Mo on Al's site in wurtzite AlN (P63mc) (charge 0, spin 1/2, about Cs symmetry, nucleus: Al with 4 N at 1.86 to 1.90 Å, 3.23 Å from the atom with the most spin, mean of 2 alike) was studied in r2SCAN on HSE06 geometries (remark: the ground state is unsure; the isotropic part lacks core polarization), where its a_iso(²⁷Al) equals 7.62 MHz and its axial part b of the aluminum-27 hyperfine interaction (A∥ = A_iso + 2b) equals 1.18 MHz.